Within harmonic transition-state theory on r2SCAN+rVV10//rev-vdW-DF2, the reaction Rh(CH2CHCHCH2)(Cp)* → Rh(Cp)* + CH2CHCHCH2* on Rh(211) precovered with 11.2 H per nm² (1.78 nm² cell) (remark: the same calculation in rev-vdW-DF2 missed its lab check on clean surfaces' barriers; the slab's lower magnetic state isn't used; may be too fast, as any rise to the separated fragments isn't counted) is found to have a log10(k_1/s⁻¹), forward step, T = 200 °C of 13.0, a log10(k_1/s⁻¹), forward step, T = 300 °C of 13.1, a log10(k_1/s⁻¹), forward step, T = 400 °C of 13.1 and a base-10 logarithm of the reaction probability per incident gas molecule at 300 °C, if not blocked by the layer of 0.0.
Within harmonic transition-state theory on r2SCAN+rVV10//rev-vdW-DF2, HCOOH* → HCOO* + H* on Ru(0001) precovered with 2.9 tmm nm⁻² (1.02 nm² cell, tmm: trimethylenemethane) (remark: the same calculation in rev-vdW-DF2 missed its lab check on clean surfaces' barriers; the barrier may be too high, as the path starts above the reactants' lowest state) is found to have a log10(k_1/s⁻¹), forward step, T = 200 °C of 8.8, a log10(k_1/s⁻¹), forward step, T = 300 °C of 9.6, a log10(k_1/s⁻¹), forward step, T = 400 °C of 10.2 and a log10 of the reverse reaction rate per site in s⁻¹ at unit coverages and 300 °C of 0.4.
Within harmonic transition-state theory on r2SCAN+rVV10//rev-vdW-DF2, H2O2* → 2 OH* on Cl-precovered Ir(111) (7.8 Cl/nm²) (1.03 nm² cell) (remark: the same calculation in rev-vdW-DF2 missed its lab check on clean surfaces' barriers; the layer rearranges into a higher form than its reference, and a lower one may exist; the saddle has no imaginary mode on a rigid slab; the search may have missed a lower arrangement of the layer; the saddle is mainly another motion than the bond's breaking) is found to have a log10(k_1/s⁻¹), forward step, T = 200 °C of 10.5, a log10(k_1/s⁻¹), forward step, T = 300 °C of 10.9, a log10(k_1/s⁻¹), forward step, T = 400 °C of 11.2 and a log10 of the reverse reaction rate per site in s⁻¹ at unit coverages and 300 °C of -6.1.